Computed values

Formula	Symmetry	Case	Method	Remark	Result
KBS2	R-3c	(10-11) surface, 10.7 Å film	PET-OMat-S+D3(BJ) (machine-learned potential)	-	surface energy 0.28 J/m2
MoCo2Al intermetallic	P4/mmm	(110) face, 3.8 Å film	DFT-LDA	-	vacuum work function 4.81 eV
NbMo2RuN4	P3m1	neutral Ru-on-Mo antisite (site 2 of 2), 32-atom cell	r²SCAN	-	density of states within about 0.4 eV of the Fermi energy 0.493 states/eV per atom
Y4CuSeS2	P2/m	P substituting for Se, 1 in 4	GGA-PBEsol	-	substitutional energy 0.35 eV
indium gallium phosphide In2Ga3P5	C2	-	r²SCAN	-	a 12.54 Å; length of lattice vector b 5.636 Å; unit-cell edge length c 8.876 Å
SrMgPt2Zn intermetallic	I-4m2	substitutional La impurity at the Sr site (LaSr), 1 in 5	WC	doubtful: it includes the strain energy of another functional's geometry	substitutional energy -0.51 eV
barium platinum phosphide Ba4PtP	C2/c	-	PET-OMAD-S (machine-learned potential)	without LO-TO splitting	ω_max(Γ) 205 cm-1
barium titanium fluoride BaTiF6	R-3m	-	r²SCAN+D3(BJ)+SOC	doubtful: it includes the strain energy of another functional's geometry	formation energy -3.98 eV per atom